First-principles data

hybrid DFT (HSE06) gives a complex of Hf at the Ge position and a H interstitial in quartz-type GeO<sub>2</sub> (lowest-energy configuration for each charge state) (remark: not checked against measurements) a charge-state +1 relaxation volume, Fermi level pinned to the valence band edge of 13.3 Å³, a relaxation volume ΔV<sub>rel</sub> of the +1 charge state, Fermi energy at the conduction band edge of 22.2 Å³, a dE_f/dε_∥ ((001) biaxial strain, tension positive, charge state +1, E<sub>F</sub> = E<sub>VBM</sub>) of -42 meV/%, a dE_f/dε for uniaxial stress ∥ [100] (ε > 0 in tension, q = +1, E<sub>F</sub> = E<sub>VBM</sub>, min. over orientations) of -42 meV/% and a max. dE_f/dε over orientations (uniaxial stress ∥ [100], tensile ε > 0, q = +1, E<sub>F</sub> = E<sub>VBM</sub>) of 11 meV/%.
DFT (r2SCAN) predicts that a complex of an O interstitial and the Si vacancy in rhombohedral CaSi<sub>2</sub> (R-3m) (Si vacancy (6c, nearest neighbour Si at 2.38 Å)) has a defect relaxation volume (192-site supercell) of -3.4 Å³, a shortest defect–Si distance of 1.70 Å, a distance from the O defect atom to the center of the vacant site of 2.81 Å and a Bader charge on the O point-defect atom of -1.63 e.
DD-r2SCAN predicts that a complex of Al at the Sn position and Ta at the Sn position in rutile SnO<sub>2</sub> (lowest-energy configuration for each charge state) (remark: not checked against measurements) has a charge-state +1 relaxation volume, Fermi level pinned to the valence band edge of -8.2 Å³ and a relaxation volume ΔV<sub>rel</sub> of the +1 charge state, Fermi energy at the conduction band edge of 0.5 Å³.
DFT (r2SCAN) predicts that a complex of an O interstitial and the Re vacancy in orthorhombic Al<sub>6</sub>Re (Cmcm) (remark: probably only metastable against splitting into two defects) has a defect relaxation volume (224-site supercell) of 0.1 Å³, a shortest defect–Al distance of 1.84 Å and a distance from the O defect atom to the center of the vacant site of 2.37 Å.
DD-r2SCAN predicts that a complex of Lu at the Hf position and a Cu interstitial in monoclinic HfO<sub>2</sub> (lowest-energy configuration for each charge state) (remark: not checked against measurements) has a charge-state +2 relaxation volume, Fermi level pinned to the valence band edge of 11.5 Å³, a relaxation volume ΔV<sub>rel</sub> of the +2 charge state, Fermi energy at the conduction band edge of 14.0 Å³, a dE_f/dε_∥ ((001) biaxial strain, tension positive, charge state +2, E<sub>F</sub> = E<sub>VBM</sub>) of -231 meV/% and a formation energy strain slope, uniaxial tension ∥ [100], q = +2, E<sub>F</sub> − E<sub>VBM</sub> = 0 of -95 meV/%.
hybrid DFT (HSE06) predicts that a Ga interstitial in cubic Y<sub>2</sub>O<sub>3</sub> (Ia-3) (ground-state configuration along the migration path) (remark: not checked against measurements) has a charge-state +3 relaxation volume, Fermi level pinned to the valence band edge of 16.9 Å³ and a relaxation volume ΔV<sub>rel</sub> of the +3 charge state, Fermi energy at the conduction band edge of 30.8 Å³.
DD-r2SCAN predicts that a complex of O at the As position and Si at the Ga position in ZB GaAs (lowest-energy configuration for each charge state) has a charge-state +2 relaxation volume, Fermi level pinned to the valence band edge of -1.9 Å³, a relaxation volume ΔV<sub>rel</sub> of the +2 charge state, Fermi energy at the conduction band edge of 34.4 Å³, a minimum dE_f/dε over defect orientations for biaxial tensile strain in the (001) plane, q = +2, E<sub>F</sub> at the VBM of -23 meV/%, an upper bound over defect orientations of the formation energy change per unit tensile biaxial strain in the (001) plane, charge +2, Fermi level at VBM of 77 meV/%, a dE_f/dε for uniaxial stress ∥ [110] (ε > 0 in tension, q = +2, E<sub>F</sub> = E<sub>VBM</sub>, min. over orientations) of -23 meV/% and a max. dE_f/dε over orientations (uniaxial stress ∥ [110], tensile ε > 0, q = +2, E<sub>F</sub> = E<sub>VBM</sub>) of 88 meV/%.
DFT (r2SCAN) predicts that interstitial C in Ti5Si3 (P63/mcm) (most stable site, C next to 6 Ti) (remark: rough, from a coarse k-mesh) has a relaxation volume ΔV<sub>rel</sub> of 0.4 Å³.
DFT (r2SCAN) predicts that S on Zr's site in rock-salt ZrN (Fm-3m) (remark: not checked against measurements) has a relaxation volume ΔV<sub>rel</sub> of 6.3 Å³, a min. slope of formation energy vs. (001) in-plane biaxial tensile strain across orientational variants of the defect of -168 meV/%, a largest (most positive or least negative) strain derivative of the formation energy among defect orientations, (001) biaxial tension of -152 meV/%, a strain sensitivity of the defect formation energy under [100] uniaxial tensile stress, signed minimum over orientations of -76 meV/% and a dE_f/dε for uniaxial stress ∥ [100] (ε > 0 in tension, max. over orientations) of -63 meV/%.
DFT (r2SCAN) gives a vacancy of Te next to interstitial H in zinc-blende CdTe (F-43m) (in its lowest form at each charge) (remark: not checked against measurements) a charge-state +1 relaxation volume, Fermi level pinned to the valence band edge of -1.3 Å³, a relaxation volume ΔV<sub>rel</sub> of the +1 charge state, Fermi energy at the conduction band edge of 11.4 Å³, a minimum dE_f/dε over defect orientations for biaxial tensile strain in the (001) plane, q = +1, E<sub>F</sub> at the VBM of -17 meV/%, an upper bound over defect orientations of the formation energy change per unit tensile biaxial strain in the (001) plane, charge +1, Fermi level at VBM of 41 meV/%, a dE_f/dε for uniaxial stress ∥ [110] (ε > 0 in tension, q = +1, E<sub>F</sub> = E<sub>VBM</sub>, min. over orientations) of -10 meV/% and a max. dE_f/dε over orientations (uniaxial stress ∥ [110], tensile ε > 0, q = +1, E<sub>F</sub> = E<sub>VBM</sub>) of 52 meV/%.
hybrid DFT (HSE06) gives a complex of Al at the Zn position and the S vacancy in zinc-blende ZnS (F-43m) (lowest-energy configuration for each charge state) (remark: the pair may not be bound; not checked against measurements) a charge-state +1 relaxation volume, Fermi level pinned to the valence band edge of -6.5 Å³, a relaxation volume ΔV<sub>rel</sub> of the +1 charge state, Fermi energy at the conduction band edge of 3.6 Å³, a minimum dE_f/dε over defect orientations for biaxial tensile strain in the (001) plane, q = +1, E<sub>F</sub> at the VBM of 3 meV/%, an upper bound over defect orientations of the formation energy change per unit tensile biaxial strain in the (001) plane, charge +1, Fermi level at VBM of 69 meV/%, a dE_f/dε for uniaxial stress ∥ [110] (ε > 0 in tension, q = +1, E<sub>F</sub> = E<sub>VBM</sub>, min. over orientations) of -5 meV/% and a max. dE_f/dε over orientations (uniaxial stress ∥ [110], tensile ε > 0, q = +1, E<sub>F</sub> = E<sub>VBM</sub>) of 70 meV/%.
DFT (r2SCAN) predicts that a complex of Sc at the Al position and Zr at the Al position in w-AlN (lowest-energy configuration for each charge state) (remark: not checked against measurements) has a defect relaxation volume for q = 0 of 17.4 Å³, a biaxial strain coefficient of the formation energy, (001) plane, tensile strain positive, charge state q = 0 of -379 meV/%, a minimum ∂E<sub>form</sub>/∂ε over orientations, uniaxial tension along [100] with lateral relaxation, charge state 0 of -155 meV/% and a strain sensitivity of the defect formation energy under [100] uniaxial tensile stress, signed maximum over orientations (q = 0) of -112 meV/%.
DFT (r2SCAN) predicts that a complex of Mg at the In position and the P vacancy in ZB InP (lowest-energy configuration for each charge state) has a charge-state +2 relaxation volume, Fermi level pinned to the valence band edge of 21.7 Å³, a relaxation volume ΔV<sub>rel</sub> of the +2 charge state, Fermi energy at the conduction band edge of 49.1 Å³, a dE_f/dε_∥ ((001) biaxial strain, tension positive, charge state +2, E<sub>F</sub> = E<sub>VBM</sub>) of -84 meV/%, a dE_f/dε for uniaxial stress ∥ [110] (ε > 0 in tension, q = +2, E<sub>F</sub> = E<sub>VBM</sub>, min. over orientations) of -49 meV/% and a max. dE_f/dε over orientations (uniaxial stress ∥ [110], tensile ε > 0, q = +2, E<sub>F</sub> = E<sub>VBM</sub>) of -34 meV/%.
DD-r2SCAN predicts that a complex of Ta at the Zr position and a native O interstitial in monoclinic ZrO<sub>2</sub> (P2<sub>1</sub>/c) (lowest-energy configuration for each charge state) (remark: not checked against measurements) has a charge-state -1 relaxation volume, Fermi level pinned to the valence band edge of -2.9 Å³, a relaxation volume ΔV<sub>rel</sub> of the -1 charge state, Fermi energy at the conduction band edge of -3.2 Å³, a dE_f/dε_∥ ((001) biaxial strain, tension positive, charge state -1, E<sub>F</sub> = E<sub>VBM</sub>) of 126 meV/% and a formation energy strain slope, uniaxial tension ∥ [100], q = -1, E<sub>F</sub> − E<sub>VBM</sub> = 0 of 53 meV/%.
hybrid DFT (HSE06) predicts that a complex of substitutional Sn and a native C interstitial in cubic C (Fd-3m) (lowest-energy configuration for each charge state) (remark: depends on the cell's size; the spin is unsure) has a defect relaxation volume for q = 0 of 26.6 Å³, a biaxial strain coefficient of the defect formation energy ((001) plane, tensile positive), lowest value over all orientations, charge state 0 of -1569 meV/%, an upper bound over defect orientations of the formation energy change per unit tensile biaxial strain in the (001) plane, defect charge 0 of -982 meV/%, a minimum ∂E<sub>form</sub>/∂ε over orientations, uniaxial tension along [110] with lateral relaxation, charge state 0 of -851 meV/% and a strain sensitivity of the defect formation energy under [110] uniaxial tensile stress, signed maximum over orientations (q = 0) of -454 meV/%.
DFT (r2SCAN) gives the V_Hf–H complex in hexagonal HfB<sub>2</sub> (P6/mmm) (H coordinated by 1 B) (remark: rough, from a coarse k-mesh) a relaxation volume ΔV<sub>rel</sub> of -2.6 Å³.
DFT (r2SCAN) predicts that H trapped at a vacancy of N in Ta5N6 (P63/mcm) (H next to 4 Ta) (remark: the real crystal is probably full of vacancies, unlike this ideal one; rough, from a coarse k-mesh) has a relaxation volume ΔV<sub>rel</sub> of -0.3 Å³.
DFT (r2SCAN) gives C in an interstitial site at the Si core of the sessile vacancy-type Frank partial in hexagonal SiC (P6<sub>3</sub>mc) (4H polytype, b = 1/4[0001], line direction ⟨11-20⟩, fault plane (0001), lowest-energy core found, one defect every 12.3 Å along the line) a defect-induced volume change upon relaxation in the bulk, charge 0 of 13.3 Å³.
HSEsol gives a complex of Hf at the Al position and Mg at the Al position in alpha-Al<sub>2</sub>O<sub>3</sub> (lowest-energy configuration for each charge state) (remark: not checked against measurements) a defect relaxation volume for q = 0 of 13.7 Å³, a biaxial strain coefficient of the formation energy, (001) plane, tensile strain positive, charge state q = 0 of -377 meV/%, a minimum ∂E<sub>form</sub>/∂ε over orientations, uniaxial tension along [100] with lateral relaxation, charge state 0 of -142 meV/% and a strain sensitivity of the defect formation energy under [100] uniaxial tensile stress, signed maximum over orientations (q = 0) of -125 meV/%.
DFT (r2SCAN) predicts that C trapped at a vacancy of Ti in TiB2 (P6/mmm) (C next to 3 B, host B displaced off the lattice sites) (remark: rough, from a coarse k-mesh) has a relaxation volume ΔV<sub>rel</sub> of -3.0 Å³.
hybrid DFT (HSE06) predicts that Mg on Al's site next to a vacancy of O in rhombohedral LaAlO3 (R-3c) (in its lowest form at each charge) (remark: rough, as the host's stress is far from linear; not checked against measurements) has a defect relaxation volume for q = 0 of 4.7 Å³.
hybrid DFT (HSE06) gives a complex of F at the N position and Mg at the Ga position in wurtzite GaN (lowest-energy configuration for each charge state) (remark: not checked against measurements) a charge-state -1 relaxation volume, Fermi level pinned to the valence band edge of 7.3 Å³, a relaxation volume ΔV<sub>rel</sub> of the -1 charge state, Fermi energy at the conduction band edge of 1.2 Å³, a dE_f/dε_∥ ((001) biaxial strain, tension positive, charge state -1, E<sub>F</sub> = E<sub>VBM</sub>) of -45 meV/%, a dE_f/dε for uniaxial stress ∥ [100] (ε > 0 in tension, q = -1, E<sub>F</sub> = E<sub>VBM</sub>, min. over orientations) of -56 meV/% and a max. dE_f/dε over orientations (uniaxial stress ∥ [100], tensile ε > 0, q = -1, E<sub>F</sub> = E<sub>VBM</sub>) of 46 meV/%.
DD-r2SCAN gives Ta at the Ga position in zinc-blende GaP (F-43m) (lowest-energy configuration for each charge state) (remark: not checked against measurements) a defect relaxation volume for q = 0 of 7.3 Å³, a biaxial strain coefficient of the formation energy, (001) plane, tensile strain positive, charge state q = 0 of -48 meV/% and a strain coefficient of the formation energy for uniaxial stress along [110], tension positive, charge state q = 0 of -23 meV/%.
DFT (r2SCAN) predicts that a C interstitial in tetragonal IrO<sub>2</sub> (P4<sub>2</sub>/mnm) (another low-energy site, C kicks out an O and takes its site, C next to 1 O, host O displaced off lattice sites, 0.46 Å from the nearest ideal O site) (remark: rough, from a coarse k-mesh) has a relaxation volume ΔV<sub>rel</sub> of 8.1 Å³.
DFT (r2SCAN) predicts that one extra Si atom in cubic Ni<sub>3</sub>Si (Pm-3m) (on a Ni site, having kicked out the Ni atom) has a defect relaxation volume (216-site supercell) of 21.0 Å³, a shortest defect–Ni distance of 2.09 Å and a Bader charge on the Si point-defect atom of 0.79 e.
DFT (r2SCAN) gives a complex of S at the As position and the In vacancy in CuAu-I ordered In<sub>0.5</sub>Ga<sub>0.5</sub>As (ordered alloy, lowest-energy configuration for each charge state) (remark: not checked against measurements) a charge-state -2 relaxation volume, Fermi level pinned to the valence band edge of -27.8 Å³, a relaxation volume ΔV<sub>rel</sub> of the -2 charge state, Fermi energy at the conduction band edge of -58.6 Å³, a dE_f/dε_∥ ((001) biaxial strain, tension positive, charge state -2, E<sub>F</sub> = E<sub>VBM</sub>) of 213 meV/%, a minimum strain derivative of the defect formation energy over orientations, uniaxial tension along [100] of the tetragonal cell, charge state -2, Fermi level at the VBM of 102 meV/% and an upper limit over orientations of the formation energy vs. tensile strain slope, [100] uniaxial stress in the tetragonal setting, charge -2, Fermi energy at the valence band edge of 107 meV/%.
DFT (r2SCAN) predicts that a complex of Al at the La position and N at the O position in A-type La<sub>2</sub>O<sub>3</sub> (lowest-energy configuration for each charge state) (remark: not checked against measurements) has a charge-state +2 relaxation volume, Fermi level pinned to the valence band edge of -0.3 Å³ and a relaxation volume ΔV<sub>rel</sub> of the +2 charge state, Fermi energy at the conduction band edge of 0.3 Å³.
DD-r2SCAN predicts that a complex of substitutional Pt and substitutional Te in diamond cubic Si (Fd-3m) (lowest-energy configuration for each charge state) (remark: the spin is unsure) has a defect relaxation volume for q = 0 of 11.1 Å³, a biaxial strain coefficient of the defect formation energy ((001) plane, tensile positive), lowest value over all orientations, charge state 0 of -179 meV/%, an upper bound over defect orientations of the formation energy change per unit tensile biaxial strain in the (001) plane, defect charge 0 of -41 meV/%, a minimum ∂E<sub>form</sub>/∂ε over orientations, uniaxial tension along [110] with lateral relaxation, charge state 0 of -111 meV/% and a strain sensitivity of the defect formation energy under [110] uniaxial tensile stress, signed maximum over orientations (q = 0) of 35 meV/%.
DFT (r2SCAN) gives a complex of Pt at the Ta position and the Ta vacancy in WC-type TaN (ground-state configuration along the migration path) (remark: not checked against measurements) a relaxation volume ΔV<sub>rel</sub> of -0.9 Å³.
hybrid DFT (HSE06) predicts that a S-vacancy complex in alpha-Ge (lowest-energy configuration for each charge state) has a charge-state +1 relaxation volume, Fermi level pinned to the valence band edge of -14.8 Å³, a relaxation volume ΔV<sub>rel</sub> of the +1 charge state, Fermi energy at the conduction band edge of -6.7 Å³, a minimum dE_f/dε over defect orientations for biaxial tensile strain in the (001) plane, q = +1, E<sub>F</sub> at the VBM of 56 meV/%, an upper bound over defect orientations of the formation energy change per unit tensile biaxial strain in the (001) plane, charge +1, Fermi level at VBM of 149 meV/%, a dE_f/dε for uniaxial stress ∥ [110] (ε > 0 in tension, q = +1, E<sub>F</sub> = E<sub>VBM</sub>, min. over orientations) of -22 meV/% and a max. dE_f/dε over orientations (uniaxial stress ∥ [110], tensile ε > 0, q = +1, E<sub>F</sub> = E<sub>VBM</sub>) of 168 meV/%.
DFT (r2SCAN) predicts that the V_Mo–Cl complex in tetragonal MoSi<sub>2</sub> (I4/mmm) (Cl coordinated by 5 Si) (remark: rough, from a coarse k-mesh) has a relaxation volume ΔV<sub>rel</sub> of 9.4 Å³.
DFT (r2SCAN) gives the V_Ir–Br complex in orthorhombic IrSi (Pnma) (Br coordinated by 6 Si and 1 Ir) (remark: rough, from a coarse k-mesh) a relaxation volume ΔV<sub>rel</sub> of 12.8 Å³.